DFT results

compound & case & theory & remark & result \\
\hline
amorphous In-Ga mixed oxide with a molar In-to-Ga ratio of 2:1 & In atom (bonded to 5 O; to 6 O without the defect; 2.71 Å from the defect) at an O vacancy (charge 0; the missing O was bonded to 3 In and 1 Ga; nearest metals In at 1.7 Å, In at 2.0 Å, Ga at 2.2 Å, In at 2.7 Å and Ga at 3.3 Å) & HSE06 on r2SCAN geometries & such values missed their lab check, which had only other elements; a learned potential made the glass; includes a lasting rearrangement of the glass & ¹¹⁵In quadrupole coupling C_Q (eQV_zz/h) 262 MHz \\
gas-phase dissociative electron attachment e⁻ + EtCOOH → CH2C(O)OH⁻ + CH3 & parent molecule: propionic acid & PBE0-D3(BJ)//ωB97X-D3(BJ) & not checked against measurements & 0 K thermochemical threshold energy 1.94 eV \\
the reaction Al(C2H5)2(dmap)* → Al(C2H5)(dmap)* + C2H5* on Al/Ni-terminated NiAl(110) & dmap: 1-dimethylamino-2-propoxide & RPBE//rev-vdW-DF2 & - & transition-state energy referenced to the vapor-phase reactant 0.61 eV \\
initially bare monoclinic ZrO2(-111), after replacing 6.8 O per nm² by 2 Cl each & reaction O(surface) + 2 HCl(g) → 2 Cl(surface) + H2O(g), 1.33 nm² cell & rev-vdW-DF2//r2SCAN+rVV10 & not checked against measurements; a rebuilt layer, which a real surface needn't reach & mean energy change of the reaction on going from zero to this coverage -0.74 eV; average reaction energy from 5.3 per nm² to this coverage 0.15 eV \\